MgSnS2 (R-3m) by r2SCAN+rVV10 -> formation enthalpy -0.99 eV per atom
cesium lutetium magnesium telluride (Cs2Lu4MgTe8) (Pmma) by r2SCAN+rVV10 -> formation enthalpy -1.47 eV per atom